PBEsol+U+V run on CoMn2F6 in P2/m, element: Mn finished: mean U by linear response = 5.28 eV, mean V to the ligands by linear response = 0.76 eV, d share of the valence-band top by PBEsol+U+V = 51 %
PBEsol+U+V run on iridium diphosphide in P21/c, No. 14, element: Ir finished: mean U by linear response = 5.09 eV, mean V to the ligands by linear response = 0.41 eV, d share of the valence-band top by PBEsol+U+V = 9 %
PBEsol+U+V run on lithium cobalt vanadate in Imma, No. 74, element: Co finished: mean U by linear response = 7.95 eV, mean V to the ligands by linear response = 1.01 eV, d share of the valence-band top by PBEsol+U+V = 14 %
PBEsol+U+V run on TlCuF3 in I4/mcm, No. 140, element: Cu finished: mean U by linear response = 8.64 eV, mean V to the ligands by linear response = 0.78 eV, d share of the valence-band top by PBEsol+U+V = 1 %
PBEsol+U+V run on Cs2CoMn2S4 in I-42d, element: Mn finished: mean U by linear response = 5.78 eV, mean V to the ligands by linear response = 0.32 eV, d share of the valence-band top by PBEsol+U+V = 16 %
PBEsol+U+V run on VO(AsO4) in P4/n, element: V finished: mean U by linear response = 6.97 eV, mean V to the ligands by linear response = 1.36 eV, d share of the valence-band top by PBEsol+U+V = 0.0 %
PBEsol+U+V run on Na2FeO3 in C2, No. 5, element: Fe finished: mean U by linear response = 6.93 eV, mean V to the ligands by linear response = 1.21 eV, d share of the valence-band top by PBEsol+U+V = 11 %
PBEsol+U+V run on Mg2NiCo2O5 in P-1, element: Co finished: mean U by linear response = 6.88 eV, mean V to the ligands by linear response = 0.63 eV, d share of the valence-band top by PBEsol+U+V = 16 %
PBEsol+U+V run on MnV5O6 in Pmmm, No. 47, element: V finished: mean U by linear response = 5.93 eV, mean V to the ligands by linear response = 0.70 eV, d share of the valence-band top by PBEsol+U+V = 76 %
PBEsol+U+V run on Co2WCl7 in P2/c, No. 13, element: W finished: mean U by linear response = 2.96 eV, mean V to the ligands by linear response = 0.09 eV, d share of the valence-band top by PBEsol+U+V = 65 %
PBEsol+U+V run on RbKCoO3 in Ama2, No. 40, element: Co finished: mean U by linear response = 7.20 eV, mean V to the ligands by linear response = 1.74 eV, d share of the valence-band top by PBEsol+U+V = 7 %
PBEsol+U+V run on KNiCl3 in Pm-3m, element: Ni finished: mean U by linear response = 6.92 eV, mean V to the ligands by linear response = 0.45 eV, d share of the valence-band top by PBEsol+U+V = 2 %
PBEsol+U+V run on Cs2MnO3 in C2, No. 5, element: Mn finished: mean U by linear response = 6.81 eV, mean V to the ligands by linear response = 1.59 eV, d share of the valence-band top by PBEsol+U+V = 21 %
PBEsol+U+V run on NiCoF6 in R-3, No. 148, element: Co finished: mean U by linear response = 8.01 eV, mean V to the ligands by linear response = 1.26 eV, d share of the valence-band top by PBEsol+U+V = 9 %
PBEsol+U+V run on Ac2NiMnO6 in R-3, No. 148, element: Mn finished: mean U by linear response = 7.35 eV, mean V to the ligands by linear response = 0.92 eV, d share of the valence-band top by PBEsol+U+V = 8 %
PBEsol+U+V run on FeCrO3 in R-3, element: Fe finished: mean U by linear response = 6.00 eV, mean V to the ligands by linear response = 0.97 eV, d share of the valence-band top by PBEsol+U+V = 20 %